FeGe2 [I4/mcm], (100) surface, 11.6 Å film by r²SCAN → electron work function 4.9 eV
tetragonal Ti4CrPd3(110) [P4/mmm], 4.1 Å film by r²SCAN (remark: doubtful) → electron work function 4.1 eV
monoclinic Pt2AuAg8(001) [C2/m], 18.3 Å film by HSE06 → electron work function 4.3 eV
trigonal ordered Hf1.5Zr0.5BiAs(11-20) [P3m1], 5.9 Å film by r²SCAN → electron work function 4.1 eV